According to r²SCAN, an ordered alloy with N on 1 of 16 Si sites in Si [Fd-3m] (neutral Si15N cell of symmetry R3m, in tension along [111], other stresses relaxed) (remark: run without spin, though a magnetic state lies lower at the highest stress; the cell distorts with no load, and only one orientation of that was followed) has a σ_true at 1% tensile strain of 1.53 GPa, a σ_true at 2.5% tensile strain of 3.75 GPa, a σ_true at 5% tensile strain of 7.28 GPa, a σ_true at 7.5% tensile strain of 10.5 GPa, a σ_true at 10% tensile strain of 13.3 GPa and a σ_true at 12.5% tensile strain of 15.6 GPa.

At the r²SCAN level, cleavage fracture on a (100) plane decorated with Ca_Cu substitutional defects in copper [Fm-3m, #225] (3.92 Ca per nm² or 1 per 4 primitive cells of the plane, neutral cell, cut between atomic planes 1.79 Å apart) shows a traction at a rigid opening displacement of 0.25 Å of 13.3 GPa, a traction at a rigid opening displacement of 0.45 Å of 17.3 GPa, a traction at a rigid opening displacement of 0.61 Å of 18.0 GPa, a traction at a rigid opening displacement of 0.65 Å of 18.1 GPa, a traction at a rigid opening displacement of 0.9 Å of 16.5 GPa and a traction at a rigid opening displacement of 1.4 Å of 10.7 GPa.

At the r²SCAN+rVV10//rev-vdW-DF2 level, CH3CH2CH2* → CH3CHCH2* + H* on Hf/N-terminated HfN(100) (remark: not checked against measurements) shows a ΔrE for separately adsorbed species of 0.06 eV.

At the ωB97M-V/C-PCM//B3LYP-D4 level, the reaction in water of the HF2⁻ anion with the silicon nitride model compound Si(NH2)3-NH2 to break the Si–N bond (2 further explicit waters, etchant at 1 mol/L, associative path) (remark: this method missed its lab check) shows a G_rel of the reactant complex (RC) at 25 °C, with the infinitely separated reactants set to zero of 39.7 kJ mol⁻¹, a first transition-state free energy referenced to the reactants at infinite separation (silicon–fluorine bond formation, 25 °C) of 54.6 kJ mol⁻¹, a Gibbs free energy of the first intermediate (adduct) relative to the separated reactants at 25 °C of -9.8 kJ mol⁻¹, a free energy of intermediate 2 (an adduct) with respect to the isolated reactants at 25 °C of -8.4 kJ mol⁻¹, a ΔG(isolated reactants → transition state 2) for cleavage of the Si–N bond at 25 °C of 17.2 kJ mol⁻¹ and a relative free energy of the product complex (PC) at 25 °C, with the sum of the isolated reactants set to zero of -52.5 kJ mol⁻¹.

At the r²SCAN-D4//ωB97X-D3(BJ) level, the gas-phase protolysis ScCp2Cl + HCOOH → Sc(HCOO)Cp2 + HCl (remark: the same calculation in ωB97M-V missed its lab check on activation energies; the saddle lies below the separated products) shows an enthalpy barrier at 298 K with respect to the free reactants on the singlet potential energy surface of -36.2 kJ mol⁻¹.

At the LAK on r²SCAN+rVV10 geometries level, γ-InSe (R3m) with P on 2% of the Se sites (3.4×10²⁰ cm⁻³) (bulk layered crystal, periodic array of neutral dopants, site beside 3 In (in its layer's lower half, along z), at the undoped r2SCAN+rVV10 lattice, site symmetry 3m, no spin-orbit coupling) (remark: not checked against measurements; another form is close in energy, and other methods may prefer it) shows a change in energy with doping of the lowest level arising from valence band edge splitting of -0.493 eV, a weight of the lowest split VBM level in the spectral function of 8 %, a doping-induced shift of the second-lowest VBM-derived level of 0.096 eV and a second-lowest-sublevel spectral weight of the split valence band edge Ev of 91 %.

According to transition-state theory on RPBE with r²SCAN+rVV10's prefactor, a single W adatom on Ru(0001) with 0.25 ML Pt substituted into the top layer (remark: not checked against measurements; the added element's arrangement is assumed) has a hopping rate per path in the easiest direction at 25 °C of 3e-09 s⁻¹, a hopping rate per path in the easiest direction at 100 °C of 4.7e-05 s⁻¹, a hopping rate per path in the easiest direction at 250 °C of 2.8 s⁻¹ and a hopping rate per path in the easiest direction at 400 °C of 1200 s⁻¹.

According to TASK, substitutional S on the O site near the interface of amorphous Al2O3 on monolayer MoS2 (6.6 Å into the amorphous Al2O3 from interface 1, at a site bonded to 3 Al) (remark: one site in one model; shallow levels aren't counted; includes a wider rearrangement of the stack) has a q_stable at EF = EV(monolayer MoS2) of 2 e and a thermodynamically stable charge state q at EF = Ec of monolayer MoS2 of 0.00 e.